Calculated properties

At the optB88-vdW//rev-vdW-DF2 level, the reaction H2O2* → OOH* + H* on Rh(111) precovered with 6.0 Cl per nm² (1.01 nm² cell) (remark: the same calculation in rev-vdW-DF2 missed its lab check on clean surfaces' barriers; an adsorbed state may be short-lived) shows an energy barrier for the surface reaction from the adsorbed initial state of 0.77 eV and a reverse barrier referenced to the products adsorbed separately of 0.38 eV.

According to G0W0@ωB97X-D3(BJ)//ωB97X-D3(BJ), gaseous NbF5(PMe3) (name: pentafluoro(trimethylphosphine)niobium) (remark: not checked against measurements) has a binding energy of occupied level 13 counted down from the HOMO, degenerate levels counted once of 16.2 eV, a binding energy of occupied level 14 counted down from the HOMO, degenerate levels counted once of 16.7 eV, a binding energy of occupied level 15 counted down from the HOMO, degenerate levels counted once of 17.0 eV, a binding energy of occupied level 16 counted down from the HOMO, degenerate levels counted once of 18.8 eV, a binding energy of occupied level 17 counted down from the HOMO, degenerate levels counted once of 23.4 eV and a binding energy of occupied level 18 counted down from the HOMO, degenerate levels counted once of 25.3 eV.

According to r²SCAN+rVV10, the band of the rock of CH3 bonded to N (the 3rd highest in wavenumber of 3 such; 2 modes per cell) at the reacting site after the step SiMe3(NMe2) → SiMe3* + NMe2* on clean MgO(100) slab (computational cell 1.4 nm² in area) (remark: such values missed their lab check in r2SCAN+rVV10; the product may have lower forms) has an intensity-weighted ⟨ν̃_harm⟩ of 1087 cm-1 and a harmonic frequency with H replaced by D of 832 cm-1.

At the B2GP-PLYP-D3(BJ)//ωB97X-D3(BJ) level, the gas-phase dissociative electron attachment e⁻ + Sc(NH2)(NEtMe)2 → Sc(NEtMe)2 + NH2⁻ (remark: not checked against measurements) shows a thermochemical onset at 0 K of 3.68 eV.